r²SCAN+rVV10 predicts that tetragonal KPuSe$_{4}$ [P4/nbm] has a mean atomic volume of 27.2 A^3/atom.

r2SCAN meta-GGA gives tetragonal TiMn$_{2}$B$_{2}$ [I4/mmm] a maximum local spin magnetic moment μ$_{spin}$ within a sphere of 2.05 μ_B.

r2SCAN meta-GGA gives rhombohedral Sc$_{2}$Ir$_{3}$Si [R-3m] an imaginary part of the interband dielectric function at 3 eV of 13 and an imaginary part of the interband dielectric function at 5 eV of 8.2.

r2SCAN meta-GGA gives trigonal SrCaCu$_{2}$As$_{2}$ [P-3m1] an electron effective mass of 0.87 m_0.